Simulation summary

According to r²SCAN+rVV10, the reaction [C2F3O2]* + Mo(CO)6 → [C2F3O2]Mo(CO)5* + CO at a full inhibitor layer of CF3COOH (bound by CF3COOH + OH* → C2O2F3* + H2O; 3.6 per nm²) on amorphous Al$_{2}$O$_{3}$ with 7.2×10¹⁴ OH/cm² (1.11 nm² of surface per supercell) (remark: an unconfirmed saddle; one patch of a glass that a learned potential made; the slab has a lower form) has an interatomic distance between the reacting molybdenum and oxygen atoms at the transition state of 2.81 angstrom and an interatomic distance between the reacting molybdenum and carbon atoms at the transition state of 2.97 angstrom.